{"formula": "SnLi2GeTe4", "sg": "No. 8", "xc": "SevenNet-0 (machine-learned potential)", "arithmetic mean of the Voigt and Reuss shear moduli [GPa]": 6.58, "Hill Young's modulus EH [GPa]": 17.55, "Poisson's ratio (Voigt–Reuss–Hill average)": 0.333, "isotropic aggregate VP [km s⁻¹]": 2.310, "transverse wave speed cT in a polycrystalline solid [km s⁻¹]": 1.156, "Debye temperature from elastic constants [K]": 124.0}
{"formula": "GaBaGeF", "sg": "No. 129", "xc": "PET-MAD-S 1.6 (machine-learned potential)", "arithmetic mean of the Voigt and Reuss shear moduli [GPa]": 18.76, "Hill Young's modulus EH [GPa]": 49.35, "elastic stiffness constant C11 [GPa]": 83.51, "elastic stiffness constant C12 [GPa]": 32.93, "elastic stiffness constant C13 [GPa]": 31.69, "elastic stiffness constant C33 [GPa]": 52.00}
{"formula": "C6F4Cl2", "sg": "No. 14", "xc": "rVV10", "arithmetic mean of the Voigt and Reuss shear moduli [GPa]": 3.95, "Hill Young's modulus EH [GPa]": 10.64, "Poisson's ratio (Voigt–Reuss–Hill average)": 0.345}
{"formula": "CrMnSb2O8", "sg": "Cmmm", "xc": "PET-OMat-S (machine-learned potential)", "arithmetic mean of the Voigt and Reuss shear moduli [GPa]": 81.18, "Hill Young's modulus EH [GPa]": 209.0, "Poisson's ratio (Voigt–Reuss–Hill average)": 0.287, "isotropic aggregate VP [km s⁻¹]": 6.880, "transverse wave speed cT in a polycrystalline solid [km s⁻¹]": 3.757, "Debye temperature from elastic constants [K]": 552.5}
{"formula": "Co7Ru", "sg": "No. 187", "xc": "SevenNet-l3i5 (machine-learned potential)", "arithmetic mean of the Voigt and Reuss shear moduli [GPa]": 83.64, "Hill Young's modulus EH [GPa]": 217.3, "elastic stiffness constant C11 [GPa]": 279.0, "elastic stiffness constant C12 [GPa]": 138.4, "elastic stiffness constant C13 [GPa]": 104.7, "elastic stiffness constant C33 [GPa]": 372.5}
{"formula": "Ag2Ba", "sg": "No. 65", "xc": "MACE-MPA-0 (machine-learned potential)", "arithmetic mean of the Voigt and Reuss shear moduli [GPa]": 14.88, "Hill Young's modulus EH [GPa]": 38.18, "highest Γ-point phonon frequency of the simulation cell [1/cm]": 120.2, "Poisson's ratio (Voigt–Reuss–Hill average)": 0.283, "isotropic aggregate VP [km s⁻¹]": 2.787, "transverse wave speed cT in a polycrystalline solid [km s⁻¹]": 1.533}
{"formula": "SnO", "sg": "No. 62", "xc": "r²SCAN+rVV10", "arithmetic mean of the Voigt and Reuss shear moduli [GPa]": 14.71, "Hill Young's modulus EH [GPa]": 35.77, "Poisson's ratio (Voigt–Reuss–Hill average)": 0.216}
{"formula": "Ni7Ta", "sg": "No. 187", "xc": "MACE-MPA-0 (machine-learned potential)", "arithmetic mean of the Voigt and Reuss shear moduli [GPa]": 74.23, "Hill Young's modulus EH [GPa]": 198.6, "elastic stiffness constant C11 [GPa]": 313.6, "elastic stiffness constant C12 [GPa]": 176.6, "elastic stiffness constant C13 [GPa]": 126.4, "elastic stiffness constant C33 [GPa]": 352.5}
{"formula": "NiPd3Fe4", "sg": "No. 139", "xc": "SevenNet-l3i5 (machine-learned potential)", "arithmetic mean of the Voigt and Reuss shear moduli [GPa]": 38.52, "Hill Young's modulus EH [GPa]": 107.4, "elastic stiffness constant C11 [GPa]": 184.0, "elastic stiffness constant C12 [GPa]": 163.2, "elastic stiffness constant C13 [GPa]": 139.3, "elastic stiffness constant C33 [GPa]": 281.4}
{"formula": "Cu2Pd6B", "sg": "No. 225", "case": "cell parameters taken from Pd6Ag2B", "xc": "MACE-MPA-0 (machine-learned potential)", "arithmetic mean of the Voigt and Reuss shear moduli [GPa]": 36.46, "Hill Young's modulus EH [GPa]": 97.11, "elastic stiffness constant C11 [GPa]": 135.3, "elastic stiffness constant C12 [GPa]": 76.65, "elastic stiffness constant C44 [GPa]": 42.17, "Poisson's ratio (Voigt–Reuss–Hill average)": 0.332}
{"formula": "Nb5Mn2", "sg": "No. 139", "xc": "SevenNet-0 (machine-learned potential)", "arithmetic mean of the Voigt and Reuss shear moduli [GPa]": 24.71, "Hill Young's modulus EH [GPa]": 70.96, "elastic stiffness constant C11 [GPa]": 213.1, "elastic stiffness constant C12 [GPa]": 179.9, "elastic stiffness constant C13 [GPa]": 172.1, "elastic stiffness constant C33 [GPa]": 191.1}
{"formula": "ZnNaCs2F6", "sg": "No. 225", "xc": "r²SCAN", "arithmetic mean of the Voigt and Reuss shear moduli [GPa]": 20.35, "Hill Young's modulus EH [GPa]": 52.65, "Poisson's ratio (Voigt–Reuss–Hill average)": 0.294, "isotropic aggregate VP [km s⁻¹]": 3.841, "transverse wave speed cT in a polycrystalline solid [km s⁻¹]": 2.076, "Debye temperature from elastic constants [K]": 271.1}
{"formula": "Cu2Sc2GeSiSb2", "sg": "No. 115", "xc": "PET-OMat-S (machine-learned potential)", "arithmetic mean of the Voigt and Reuss shear moduli [GPa]": 43.82, "Hill Young's modulus EH [GPa]": 111.7, "elastic stiffness constant C11 [GPa]": 136.3, "elastic stiffness constant C12 [GPa]": 64.40, "elastic stiffness constant C13 [GPa]": 59.52, "elastic stiffness constant C33 [GPa]": 110.0}
{"formula": "Ti5Co7", "sg": "P-3m1", "xc": "SevenNet-l3i5 (machine-learned potential)", "arithmetic mean of the Voigt and Reuss shear moduli [GPa]": 49.56, "Hill Young's modulus EH [GPa]": 137.0, "elastic stiffness constant C11 [GPa]": 279.4, "elastic stiffness constant C12 [GPa]": 145.4, "elastic stiffness constant C13 [GPa]": 146.0, "elastic stiffness constant C33 [GPa]": 309.8}
{"formula": "Bi8Te3", "sg": "No. 166", "xc": "SevenNet-0+D3(BJ) (machine-learned potential)", "arithmetic mean of the Voigt and Reuss shear moduli [GPa]": 13.72, "Hill Young's modulus EH [GPa]": 37.17, "elastic stiffness constant C11 [GPa]": 66.65, "elastic stiffness constant C12 [GPa]": 27.95, "elastic stiffness constant C13 [GPa]": 38.28, "elastic stiffness constant C33 [GPa]": 44.92}
{"formula": "Ga4BAs2Sb3", "sg": "No. 44", "xc": "SevenNet-0+D3(BJ) (machine-learned potential)", "arithmetic mean of the Voigt and Reuss shear moduli [GPa]": 18.62, "Hill Young's modulus EH [GPa]": 50.61, "Poisson's ratio (Voigt–Reuss–Hill average)": 0.359, "empirically estimated Vickers hardness [GPa]": 2.812, "isotropic aggregate VP [km s⁻¹]": 3.846, "transverse wave speed cT in a polycrystalline solid [km s⁻¹]": 1.805}